Within DFT-r2SCAN, Ti substituting for W in scheelite-type BaWO4 (space group I41/a) (1 in 8) is found to have a ΔE_sub of 3.37 eV.
The (110) surface plane of orthorhombic InMnScSe3 (space group Cmcm) (7.4 Å slab) was studied in DFT-HSE06 (remark: not the ground state), where its ionization potential equals 5.02 eV.